Calculated properties

r²SCAN+rVV10 predicts that polar orthorhombic (Pca21) ZrO2 with Ca on 6.25% of the cation sites and Nb on 12.5% of the cation sites (stress-free, one quasi-random Zr26Nb4Ca2O64 cell, single domain, axis 1 the long one and 3 along the polarization as counted from fluorite) has a frozen-ion piezoelectric constant e33 of 0.63 C/m², a piezoelectric tensor component e33, internal-displacement contribution of -2.09 C/m² and an elastic stiffness coefficient C33, clamped-ion contribution of 423 GPa. r²SCAN+rVV10 predicts that wurtzite ZnO with Li on 8.33% of the cation sites and Y on 8.33% of the cation sites (stress-free, one quasi-random Zn40Li4Y4O48 cell, single domain) has a frozen-ion piezoelectric constant e33 of -0.58 C/m², a piezoelectric tensor component e33, internal-displacement contribution of 2.27 C/m² and an elastic stiffness coefficient C33, clamped-ion contribution of 280 GPa. r²SCAN+rVV10 predicts that polar orthorhombic (Pca21) Hf0.25Zr0.75O2 with Y on 6.25% of the cation sites and compensating vacancies on 1.56% of the O sites (stress-free, one quasi-random Zr23Hf7Y2O63 cell, single domain, axis 1 the long one and 3 along the polarization as counted from fluorite) has a frozen-ion piezoelectric constant e33 of 0.60 C/m², a piezoelectric tensor component e33, internal-displacement contribution of -2.08 C/m² and an elastic stiffness coefficient C33, clamped-ion contribution of 422 GPa. r²SCAN+rVV10 gives wurtzite-type ZnO with cadmium substituted on 8.33% of the cation sites ((0001) film at +2% biaxial strain, one quasi-random Zn44Cd4O48 cell, single domain) a frozen-ion piezoelectric constant e33 of -0.61 C/m², a piezoelectric tensor component e33, internal-displacement contribution of 2.30 C/m² and an elastic stiffness coefficient C33, clamped-ion contribution of 272 GPa.